First-principles data

At the r²SCAN shifted to the HSE06 gap level, wurtzite CdO shows a theoretical onset above band gap of 0.00 eV, an onset of direct absorption at 10 per μm of 1.67 eV, a direct absorption at 589 nm of 13 per μm and an efficiency of an ideal solar cell 0.5 μm thick by direct absorption of 33.1 %. According to r²SCAN+rVV10 shifted to the HSE06 gap, C16H13NO3 (P-1) has a theoretical onset above band gap of 0.06 eV, an onset of direct absorption at 10 per μm of 2.69 eV, a direct absorption at 589 nm of 0.00 per μm and an efficiency of an ideal solar cell 0.5 μm thick by direct absorption of 8.6 %. At the r²SCAN shifted to the HSE06 gap with spin–orbit coupling level, Rb3LaBi2S6 (C2/m) shows a theoretical onset above band gap of 0.21 eV, an onset of direct absorption at 10 per μm of 2.68 eV, a direct absorption at 589 nm of 0.00 per μm and an efficiency of an ideal solar cell 0.5 μm thick by direct absorption of 11.9 %. According to r²SCAN+U shifted to the HSE06 gap, CsRb2UF6 (R3) has a theoretical onset above band gap of 1.69 eV, an onset of direct absorption at 10 per μm of 3.76 eV, a direct absorption at 589 nm of 0.32 per μm and an efficiency of an ideal solar cell 0.5 μm thick by direct absorption of 8.4 %.